First-principles data

| formula | symmetry | system | theory | remark | result |
|---|---|---|---|---|---|
| the gas-phase ion-pair formation e⁻ + YO → Y⁺ + O⁻ + e⁻ | - | - | ωB97M-V//ωB97X-D3(BJ) | not checked against measurements; a ground state's spin is unsure; spin-contaminated | 0 K thermochemical threshold energy 11.62 eV |
| step in which adsorbed CH<sub>2</sub> and adsorbed O react to give adsorbed CH and adsorbed OH on Ni(111) | - | - | r²SCAN+rVV10//rev-vdW-DF2 | not checked against measurements | reaction energy E<sub>rxn</sub>, non-interacting separate adsorbates -0.26 eV |
| bare Mo(110) | - | full inhibitor layer of pinacolborane (bound by HBpin → BC6H12O2* + ½ H2), 1.54 nm² cell, 2.6 molecules per nm² | optB88-vdW//r²SCAN+rVV10 | r2SCAN+rVV10 missed its lab check on layers' densities and losses; this form may be reached only by further steps | mean ΔE<sub>r</sub> per molecule -1.83 eV; ΔE for re-adding the most weakly bound molecule to the layer -1.91 eV |
| a 4-layer stack of BN in Ab Bc Cb Bc stacking | - | sites lettered from the bottom, anions in capitals | rev-vdW-DF2 with spin-orbit coupling | not checked against measurements | change in average atomic-site electrostatic potential from layer 1 to layer 2 (numbered from the bottom up) 160.8 mV; change in average atomic-site electrostatic potential from layer 2 to layer 3 (numbered from the bottom up) 4.5 mV; change in average atomic-site electrostatic potential from layer 3 to layer 4 (numbered from the bottom up) -28.2 mV |
| one Xe atom on free-standing monolayer h-BN with a four-atom hole (one N and its three neighbours) whose 6 rim atoms are replaced by O | - | in its physisorption well | r²SCAN+rVV10 | - | distance to the membrane center plane 2.72 Å; in-plane distance from the defect centre 0.01 Å; net Bader charge of xenon 0.01 e; minimum guest-to-sheet xenon–oxygen distance r<sub>min</sub> 3.74 Å; largest shift in position of a sheet atom 0.05 Å; total magnetic moment μ<sub>tot</sub> (spin contribution) 0.00 μB |
| anosovite-type Ta<sub>3</sub>N<sub>5</sub> | - | interstitial chromium (Cr<sub>i</sub>), μ_Cr − μ_Cr(elemental) = -0.73 eV | r²SCAN with HSE06 band edges | a lower state may be missing; an unsure finite-size correction; not checked against measurements | defect formation energy of the +6 charge state for E<sub>F</sub> at the valence band edge -4.75 eV; defect formation energy of the +5 charge state for E<sub>F</sub> at the valence band edge -4.17 eV |
| wurtzite AlN | P63mc | Zn on Al's site next to interstitial H, in its lowest form at each charge | DD-r²SCAN | not checked against measurements | minimum principal component of the elastic dipole tensor for q = 0 (positive = expansive) 9.7 eV; second-largest principal component of the elastic dipole tensor for charge state 0 (positive if the defect expands the lattice) 9.7 eV; largest eigenvalue of the defect force-dipole tensor at charge 0 (positive when the defect expands the lattice) 13.5 eV |
| amorphous InGaZnO4 of low density (4.75 g/cm³) | - | O atom (bonded to 2 In, 1 Ga and 1 Zn at 1.90 to 2.31 Å), defect-free, quenched sample 4 | LAK on r²SCAN geometries | such values missed their lab check; a learned potential made the glass | electric quadrupole coupling constant C_Q of the O-17 nucleus 2.64 MHz |
| amorphous fluorinated silicon oxide (SiOF) with 7 at.% fluorine (simulation cell Si<sub>36</sub>F<sub>8</sub>O<sub>68</sub>) | - | reaction Si-O + NH3 → Si-NH2 + H-O of one molecule with one Si-O bond, at one 1.61 Å bond picked for a low transition state, with the attacked Si bonded to 1 F and 3 O, and the leaving O to 2 Si at an angle of 135° to the bond, with the molecule beside it, before it reacts | r²SCAN+rVV10 | the glass is a bond-switching model; other bonds change too | leaving-group distance d(Si–O_lg) at the attacked Si 1.62 Å; Si–N distance (attacked atom to the molecule's N) 4.36 Å; N–H distance (N from the molecule, H the transferred atom) 1.02 Å; d(O_leaving–H_transferred) 3.27 Å |
| the gas-phase dissociative electron attachment e⁻ + tBuSH → CH3C(CH2)(CH3)SH + H⁻ | - | parent molecule: tert-butanethiol | r²SCAN-D4//ωB97X-D3(BJ) | not checked against measurements | 0 K thermochemical threshold energy 3.35 eV |
| reaction Ni(CO)* → Ni* + CO* on Ni-terminated δ-Ni2Si(100) (axes b < a < c) | - | - | optB88-vdW//rev-vdW-DF2 | this method puts whole depositions too far uphill | reaction energy E<sub>rxn</sub>, non-interacting separate adsorbates 0.04 eV |
| reaction Ru(PhEt)(chd)* → Ru(cyclo[CH2CHCHCHCHCH])(PhEt)* + H* on Ru(0001) precovered with 3.8 NH per nm² | - | 1.59 nm² cell, PhEt: ethylbenzene, chd: 1,3-cyclohexadiene | harmonic transition-state theory on rev-vdW-DF2 | this method missed its lab check on clean surfaces' barriers; any barrier to entering the layer is left out; may be too fast, as any rise to the separated fragments isn't counted | log10 of the reactive sticking probability at 300 °C, assuming no blocking by the layer -1.9 |
| O-site vacancy in the amorphous phase of Ga<sub>2</sub>O<sub>3</sub> | - | realization no. 5 of the 180-atom cell | HSE06 + transition-state theory with r²SCAN prefactors | a learned potential made the glass; not checked against measurements | log10 D (cm²/s) at 100 °C, E<sub>F</sub> at the CBM, with trapping in charge state 0 -33.5; log10 D (cm²/s) at 200 °C, E<sub>F</sub> at the CBM, with trapping in charge state 0 -26.5; log10 D (cm²/s) at 300 °C, E<sub>F</sub> at the CBM, with trapping in charge state 0 -21.9; log10 D (cm²/s) at 400 °C, E<sub>F</sub> at the CBM, with trapping in charge state 0 -18.7 |
| lutetium-doped GaN, hexagonal BN-like polymorph with planarity enforced, 4.17% cation-site doping | - | zero stress, one Ga<sub>46</sub>Lu<sub>2</sub>N<sub>48</sub> special quasirandom structure (SQS) | LDA | the same calculation in HSE06 missed its lab check | theoretical electronic band gap (counting any defect levels) 1.62 eV |
| zinc blende GaN with Zr on 12.5% of the cation sites and compensating vacancies on 4.17% of the cation sites | - | stress-free, one quasi-random Ga40Zr6N48 cell | HSE06 on r²SCAN+rVV10 geometries | this method missed its lab check | theoretical electronic band gap (counting any defect levels) 2.58 eV |
| loss of one I ligand (Al(Me-amd)I2* → Al(Me-amd)I* + I*) on the Al/Co-terminated CoAl(110) slab | - | Me-amd: N,N'-dimethylacetamidinate | harmonic transition-state theory on RPBE//rev-vdW-DF2 | - | log₁₀ of the surface reaction probability per collision from the gas phase at 300 °C 0.0 |
| elementary step ZnCl<sub>2</sub>* + * → ZnCl* + Cl* on Rh(111) | - | - | RPBE//rev-vdW-DF2 | - | activation barrier relative to the adsorbed reactant 0.25 eV; apparent activation barrier, referenced to the gas-phase reactant -0.48 eV |
| outward diffusion of O at the Al-terminated γ-TiAl(110) surface | - | indices of the four-atom cell, the most weakly bound atom of an adsorbed layer of 4.4 O atoms/nm² (3 per cell), with the others left on the surface, from its most stable site up to 2.15 Å deep to that on the surface | BEEF-vdW + harmonic transition-state theory on rescaled rev-vdW-DF2 geometries and vibrations | not checked against measurements; the shallow and deep sites lie at nearly one depth | decimal logarithm of the rate constant k in reciprocal seconds at 200 °C 4.2; decimal logarithm of the rate constant k in reciprocal seconds at 300 °C 5.7; decimal logarithm of the rate constant k in reciprocal seconds at 400 °C 6.8 |
| quartz (SiO<sub>2</sub>) | P3<sub>2</sub>21 | hydrogen–fluorine complex (H<sub>i</sub>–F<sub>i</sub>), net magnetization 1 μB (q = +1), 0 μB (q = 0), metastable geometry for q = +1 | DD-r²SCAN | - | total mass-weighted distortion ΔQ (+1/0) 3.21 amu^½ Å; ΔR<sub>max</sub> between charge states +1 and 0 0.26 Å |
| the aqueous cleavage of the Si-Br bond of Si(SiH3)3-Br (a cluster model of silicon after a halogen's etch) by water (helped by NH3) | - | 3 further explicit waters, etchant at 1 mol/L, direct path with no adduct | ωB97M-V/SMD//B3LYP-D4 | this method missed its lab check | electronic complexation energy (reactant complex minus separated reactants) -36.2 kJ mol⁻¹; electronic energy of the product complex relative to the isolated reactants -111.6 kJ mol⁻¹ |
| C–Hg pair (neutral atoms, isolated) | - | lowest state found, E(AB) − E(A) − E(B) | scalar-relativistic r²SCAN | not checked against measurements | interaction energy ΔE<sub>int</sub> at 1.8 Å -0.321 eV; interaction energy ΔE<sub>int</sub> at 2 Å -0.916 eV |
| bare W(110) surface | - | reaction [C2H5O]* + Hf(MeCp)2Me(OMe) → Me* + [C2H5O]Hf(MeCp)2(OMe) (Hf(MeCp)2Me(OMe) = methoxo(methyl)bis(methylcyclopentadienyl)hafnium) at a full inhibitor layer of ethanol (bound by EtOH → C2H5O* + ½ H2; 6.7 per nm²), less one molecule per cell,, 1.48 nm² supercell, gas pressure 10 Pa | transition-state theory on optB88-vdW//r²SCAN+rVV10 | not checked against measurements; a higher saddle may lie on the way; an inhibitor lifts off the surface, over an unknown barrier; from a constrained structure, not a true saddle; includes a rearrangement of the surface; the reference layer relaxed to a lower form; the top may be a constrained point on the way into the layer; with estimated vibrations | log10 of the rate constant from the adsorbed state in s⁻¹ at 250 °C -14.1 |
| the intermediate in the aqueous oxidation of the Si-Ge bond of SiHF2-GeH3 (a cluster model of SiGe) by peracetic acid | - | 3 further explicit waters, etchant at 1 mol/L, multistep oxidation; at this point: adduct | B3LYP-D4/C-PCM | - | r(Si–Ge_leaving) 2.414 Å; new Si–O bond length 1.816 Å; angle subtended at the central atom by the added group and the leaving group 84 ° |
| oxidation of the Si–C bond in low-k OSG (modeled as a Si(OSiH<sub>3</sub>)<sub>3</sub>-CH<sub>3</sub> cluster) by H<sub>2</sub>O<sub>2</sub> in water | - | stepwise oxidative pathway, 1 M etchant, 3 added explicit waters | ωB97M-V/C-PCM//B3LYP-D4 | this method missed its lab check; probably too high, as this functional overestimates saddles with a long O-O bond | Δ‡G at 25 °C (greatest increase from the reactants or any preceding local minimum) 179.5 kJ mol⁻¹; log₁₀(k<sub>TST</sub>/s⁻¹) per bond (25 °C, [etchant] = 1 M) -18.7 |